DFT results

1. Ru2Al3 in I4/mmm, Fe on Al's site, the lowest of the inequivalent sites: RPBE on r2SCAN geometries (remark: not checked against measurements) heat of solution of iron (references: bulk Fe and bulk Al) 1.43 eV
2. amorphous In-Zn-O with In:Zn = 5:1, In atom (bonded to 6 O; to 5 O without the defect; 2.62 Å from the defect) at interstitial H (charge +1; as a hydroxyl; nearest metals In at 2.6 Å, In at 2.7 Å, In at 2.7 Å, In at 2.8 Å and In at 2.8 Å): LAK on r2SCAN geometries (remark: such values missed their lab check, which had only other elements; a learned potential made the glass) ¹¹⁵In NQCC (C_Q) -193 MHz
3. low-cristobalite SiO$_{2}$(101) with 4.9 single silanol groups per square nanometre, reaction O-VCl3* + H2O → O-VCl2(OH)* + HCl (co-reactant's ligand exchange; following O-H* + VCl4 → O-VCl3* + HCl; the grafted V is bonded to one O and one OH of the surface), 1.63 nm² supercell: rev-vdW-DF2//r2SCAN+rVV10 (remark: not checked against measurements) energy of adsorption before reaction, with negative values for bound states -0.96 eV, E(separated products) − E(separated reactants) 0.04 eV, reaction energy at the most stable site found, from separated reactants to separated products -0.04 eV, energy of the adsorbed products relative to the separated reactants, before desorption -0.41 eV, desorption energy of the volatile product 0.46 eV
4. O transport along the coincidence interface of Ir(111) with β-Si$_{3}$N$_{4}$(0001), 25:3 surface unit cells, twist angle 30°, in-plane strain in Si$_{3}$N$_{4}$ of 3.2% and 3.2%: DFT (PBEsol) (remark: the same calculation in r2SCAN missed its lab check; an idealized interface; metastable, as the host can rebuild around the defect; some host atoms leave their sites in the lowest form) interstitial O migration energy along [$\bar{1}$01] 2.29 eV, interstitial O migration energy along [1$\bar{2}$1] 2.29 eV
5. free-standing (111) slab of monoclinic (P21/c) ZrO$_{2}$ with 6 cation layers, unpassivated slab, 1 Ge in place of Zr per 49 Å² in-plane cell, dopants in the second cation plane from the surface: PBEsol on r2SCAN+rVV10 geometries (remark: not checked against measurements) ΔE$_{sol}$(Ge) (rutile GeO$_{2}$ in, monoclinic ZrO$_{2}$ out) 0.660 eV per Ge, change in the vacuum level difference across the slab relative to the undoped slab (surface closer to the dopants minus surface farther away) 0.12 eV
6. hafnon (HfSiO$_{4}$), substitutional B on the Si site adjacent to substitutional P on the Si site ($\mathrm{B_{Si}}$–$\mathrm{P_{Si}}$), charge 0, Cs symmetry, local vibrational mode: the 4th highest of 6, in a phonon gap: r2SCAN meta-GGA proportion of the vibrational mode's kinetic energy localised on the boron of the defect 0.69, fraction of the mode's kinetic energy on an O atom 1.51 Å from the defect's B (largest fraction among 4 such atoms) 0.06, fraction of the mode's kinetic energy on an O atom 1.51 Å from the defect's B (2nd largest fraction among 4 such atoms) 0.06, KE(O)/KE(mode) for O at 1.51 Å from defect B (3rd highest ratio of 4 such atoms) 0.03, fraction of the mode's kinetic energy on one O atom 1.51 Å from the defect B (4th largest among 4 such O atoms) 0.03, angle of the mode eigenvector to the crystallographic c axis at the defect's boron atom 89 degrees
7. the reaction Al(Cp)* → Al* + (Cp)* on Al-terminated NiAl(100): RPBE//rev-vdW-DF2 (remark: the barrier may be far too high, as the path may not begin at the reactant's lowest pose) energy of the activated complex relative to the reactant in the gas phase -0.87 eV
8. wurtzite GaN in P63mc, Li on Ga's site next to Zn on Ga's site, net spin 1 μB at charge 0 and 2 μB at charge -1, in a metastable form at charge -1: DD-r2SCAN acceptor ionization energy (0/-1) 3.01 eV, (0/-1) CTL below the CBM 0.68 eV